Calculated properties

| crystal | space group | system | theory | remark | result |
|---|---|---|---|---|---|
| Zn2Ni3La(110) surface | Cmcm | 18.4 Å film | PBEsol | - | vacuum work function 3.59 eV |
| L12 Pt3In | Pm-3m | (311) surface, 6.0 Å film | r²SCAN | - | surface energy per unit area 1.73 J/m2 |
| InSrClBr2(010) surface | P21/m | 11.8 Å film | r²SCAN | - | electron affinity (EA) 2.20 eV |
| PtTiZr4 | Amm2 | - | MS-B86bl | doubtful: it includes the strain energy of another functional's geometry | ΔEf -0.33 eV/atom |
| TlY2RbS4 | P-6m2 | - | GAM | doubtful: it includes the strain energy of another functional's geometry | ΔEf -1.41 eV/atom |
| Hf2SiGeO8 | I-4m2 | - | PBEsol | - | ΔEf -3.00 eV/atom |
| La2BaO2(100) surface | I4/mmm | 8.3 Å film | r²SCAN | - | vacuum work function 2.29 eV |
| GaNbTiC | P63mc | Al incorporated on the Ga sublattice (Al_Ga), 12.5% Al | r²SCAN | - | lattice parameter along the a axis 3.083 Å; lattice constant c 13.60 Å; mean dopant–neighbour distance over the 12 closest atoms 2.961 Å; per-atom volume change ΔV/V0 0.223 % |
| Al3Au8La3 | P-1 | neutral vacancy on the Au sublattice (V_Au) (site 3 of 4), 28-atom cell | PBEsol | - | density of states N(E) averaged over approximately EF ± 0.4 eV 0.551 states/eV per atom |
| ZrAuAl2 | P4/mmm | - | HSE03 | - | density of states N(E) averaged over approximately EF ± 0.4 eV 0.352 states/eV per atom |
| PdZr2Ge2(100) surface | P4/mbm | 9.9 Å film | r2SCAN+D3(BJ)-ATM | - | calculated energy gap 0.00 eV |
| SrMoO4 | Cmcm | (100) surface, 3.8 Å film | r²SCAN | - | electron affinity (EA) 2.78 eV |
| VLuO4 | C2/c | Re incorporated on the Lu sublattice (Re_Lu), 1 in 4 | TM | - | calculated energy gap between occupied and unoccupied states 0.071 eV |
| Hf3Zr3Nb2N8 | C2/m | neutral C interstitial, 48-atom cell, from the pure elements | PBEsol | doubtful: it relaxed to a cell whose proportions differ from the given one's by over 8% | defect formation enthalpy ΔHf 6.46 eV |
| Hf3ZrMn2 | P4/mmm | neutral Hf interstitial, 24-atom cell, from the pure elements | PBEsol | - | defect formation enthalpy ΔHf 5.21 eV |
| NiTaGe(001) surface | Pnma | 3.6 Å film | r2SCAN+rVV10 | - | calculated energy gap 0.00 eV |
| Ta2CSeTe | P3m1 | - | LDA | - | density of states N(E) averaged over approximately EF ± 0.2 eV 0.194 states/eV per atom |
| TaNb2VS10 | Pm | - | LDA | - | calculated energy gap 0.64 eV |
| Ni3Co3W2 | R32 | - | MACE-MPA-0 (machine-learned potential) | - | ΔEf -0.01 eV/atom |
| ordered Hf0.8Zr0.2Fe(101) surface | P4/mmm | 9.1 Å film | r²SCAN | - | vacuum work function 3.76 eV |
| BiSnAu2(100) surface | Pmmn | 11.0 Å film | vdW-DF3-opt1 | - | vacuum work function 4.54 eV |
| Ga5NP3As | R3m | (11-20) surface, 5.6 Å film | HISS | - | calculated lowest direct bandgap 1.491 eV |
| InPt7 | Fm-3m | Pb incorporated on the In sublattice (Pb_In), 1 in 4 | WC | - | density of states N(E) averaged over approximately EF ± 0.4 eV 1.037 states/eV per atom |
| Pb3Zr5Se | P63/mcm | Te incorporated on the Se sublattice (Te_Se), 1 in 4 | MS1 | - | density of states N(E) averaged over approximately EF ± 0.4 eV 0.484 states/eV per atom |
| Ni4Pt3PdFe4Co4 | C2/m | - | r²SCAN | - | ΔEf -0.12 eV/atom |
| Ba2AuO2F | R-3m | - | PBEsol | - | C44 11.14 GPa; polycrystalline Poisson's ratio ν (Hill average) 0.392; longitudinal wave speed cL in a polycrystal 3.063 km s⁻¹; aggregate shear-wave velocity VS 1.290 km s⁻¹; Debye temperature (elastic) 155.3 K |
| Ba2NbO4 | I4/mmm | (001) surface, 6.6 Å film | PBEsol | - | density of states N(E) averaged over approximately EF ± 0.2 eV 0.544 states/eV per atom |
| Au2Ni2Y2La | P-1 | - | PBEsol | - | ΔEf -0.63 eV/atom |
| Ni3Si4(001) surface | C2/m | 13.5 Å film | HISS | - | calculated energy gap 0.00 eV |
| FeMn2Si | I4/mmm | As incorporated on the Si sublattice (As_Si), 1 in 8 | PBEsol | doubtful | lattice parameter along the a axis 3.910 Å; lattice constant c 11.23 Å; mean dopant–neighbour distance over the 8 closest atoms 2.416 Å; per-atom volume change ΔV/V0 0.710 % |
| Rh2Ge | - | (100)-cut slab, about 11 Å thick, with Ir for the outermost Rh | HSEsol | - | calculated energy gap 0.00 eV |
| RuW8(100) surface | I4/mmm | 9.4 Å film | PBEsol | - | vacuum work function 4.28 eV |